First-principles data

crystal	case	method	remark	In 3d XPS binding energy shift vs. the mean over In atoms in the defect-free film [eV]
amorphous InGaZnO4 cooled from the melt at 3 K/ps	In atom (neighbours O at 2.08, 2.12, 2.22 and 2.55 Å; H at 1.73 Å; nearest metal Zn at 3.09 Å; 1.73 Å from the defect) at an O vacancy holding two H (charge 0; as two H on metals; the missing O was bonded to 1 In, 1 Ga and 1 Zn; nearest metals Zn at 2.1 Å, In at 2.1 Å, Zn at 2.7 Å, Ga at 3.0 Å and Ga at 3.1 Å)	r²SCAN ΔSCF	not checked against measurements; a learned potential made the glass	0.00